DFT results

## monoclinic HfPt2S10Ta2 in C2/m, monoclinic, pressure: 1.5 GPa
r²SCAN+D3(BJ) results
volume: 19.3 Å³ per atom

## monoclinic CdNb2O6 in C2/m, monoclinic, (001) in-plane biaxial strain of -1.2%
DFT-PBEsol results
volume: 13.0 Å³ per atom